Crystal, Symmetry, Method, Result
orthorhombic PtMg2Ac, "Cmcm, orthorhombic", DFT (r2SCAN), imaginary part of the interband dielectric function at 0.5 eV 66; imaginary part of the interband dielectric function at 0.75 eV 50; imaginary part of the interband dielectric function at 1 eV 35; imaginary part of the interband dielectric function at 1.25 eV 24; imaginary part of the interband dielectric function at 1.5 eV 21; imaginary part of the interband dielectric function at 2 eV 19
orthorhombic ZnRhRuHf, "Pmmm, orthorhombic", DFT (r2SCAN), Hf-5d N(E_F) per eV per Hf atom 0.35; Ru-4d N(E_F) per eV per Ru atom 0.71; Rh-4d N(E_F) per eV per Rh atom 0.33; Zn-3d N(E_F) per eV per Zn atom 0.020
monoclinic (NH4)2Be2NiF8·6H2O, "P21/c, monoclinic", r2SCAN+U+rVV10, V/N 8.2 Å³ per atom
Sm3Si2O6Cl5, C2/m, DFT (r2SCAN), C46 0.7 GPa
tetragonal Zn2Rh4Y2B, "I4/mmm, tetragonal", DFT (r2SCAN), nearest-neighbour bond length d(Rh–B) 2.09 Å; nearest-neighbour bond length d(Zn–B) 2.30 Å; nearest-neighbour bond length d(Y–Rh) 2.87 Å
triclinic Sr3Ge2B6O16, "P-1, triclinic", DFT (r2SCAN), hole effective mass at 38° from the normal to the bc plane 4.8 m₀; hole effective mass at 37 degrees from the crystallographic c direction 14 m₀; effective mass of holes at 6° to the ac-plane normal 30 m₀
tetragonal PdCo2Ti2, "P4/mbm, tetragonal", DFT (r2SCAN), unscreened Drude plasma energy 2.38 eV; lowest-energy plasmon 11.55 eV; solar absorptance of an opaque sample 41 %; VLT (10 nm film) 18 %; width of the hyperbolic region 0.00 eV; avg. Im ε_inter for λ from 800 to 2500 nm 48
tetragonal Zr6Ba2BBr17, "I4/m, tetragonal", r2SCAN+rVV10, number of electrons in occupied 5p states per Ba atom 6.0; VBM-referenced center of mass of the occupied Ba 5p partial DOS -13.84 eV; number of electrons in occupied 4d states per Zr atom 2.9; number of electrons in occupied 2p states per B atom 2.6; VBM-referenced center of mass of the occupied B 2p partial DOS -1.94 eV; number of electrons in occupied 4p states per Br atom 5.4
La3Al5, Cmcm, DFT (r2SCAN), avg. Im ε_inter for λ from 800 to 2500 nm 32
rhombohedral Al2InPdSc4, "R-3m, rhombohedral", DFT (r2SCAN), electronic density of states at the Fermi level N(E_F) 0.50 per eV per atom
orthorhombic IrNiCsF6, "Imma, orthorhombic", r2SCAN+U, energy offset ΔE to the next same-spin valence band 0.00 eV
hexagonal GaZnTa4C2, "P-6m2, hexagonal", DFT (r2SCAN), total DOS at the Fermi energy calculated with SOC 0.35 per eV per atom